DFT results

Within r2SCAN+rVV10//rev-vdW-DF2, cleavage of chlorine from surface-bound SiH2Cl, with SiH2 and Cl both staying adsorbed, on TaSi2(10-12) terminated by silicon (remark: not checked against measurements) is found to have a reaction energy (each species adsorbed separately) of -0.49 eV.
the gas-phase dissociative electron attachment e⁻ + Ru(EtCp)Me(CO)2 → RuMe(CO)2 + EtCp⁻ was studied in ωB97M-V//ωB97X-D3(BJ) (remark: not checked against measurements), where its thermochemical threshold energy at 0 K equals 2.55 eV.
Within harmonic transition-state theory on rev-vdW-DF2, the decomposition of adsorbed BH2N(C(CH3)(NCH3))(CH3) to adsorbed N,N'-dimethylacetamidinate and adsorbed BH2 over Rh(111) (Me-amd: N,N'-dimethylacetamidinate) (remark: this method missed its lab check on barriers) is found to have a log10 of the forward rate constant in s⁻¹ (200 °C) of 5.1, a log10 of the forward rate constant in s⁻¹ (300 °C) of 6.6, a log10 of the forward rate constant in s⁻¹ (400 °C) of 7.6, a log10 of the backward rate constant in s⁻¹ (300 °C, per site at unit coverages) of 8.5 and a log10 of the reaction probability per collision from the gas (300 °C) of 0.0.
Within DFT-LDA, Sc-doped rutile TiO2 with 2 Sc replacing Ti and 1 O vacancy per 8 formula units (most stable configuration found, (001)-oriented film, +2% in-plane biaxial strain, Imm2 symmetry) (remark: not checked against measurements) is found to have a strain energy relative to the stress-free cell of 23.1 meV per formula unit and a mean in-plane stress (positive if tensile) of 5.5 GPa.